Calculated properties

## Hf2TiMoSi4 (Pm), -2% biaxial strain in the (001) plane
SevenNet-l3i5 (machine-learned potential) results
volume: 15.6 Å³/atom

## ZrSe₂ (P3̄m1, No. 164), under uniaxial strain of +1% in the [11̄00] direction
PBE+D3(BJ) results
lowest optical phonon at the zone centre (negative if imaginary): 100.5 cm⁻¹

## CdZn₂In₂O₆ (R3m, No. 160), +0.8% biaxial strain parallel to (112̄0)
GGA-PBE results
electron effective mass: 0.12 m_e

## TiSn3S8 (Pm), +0.8% biaxial strain in the (001) plane
r2SCAN+rVV10 results
remark: doubtful: so small a gap may close between the k-points
calculated band gap: 0.03 eV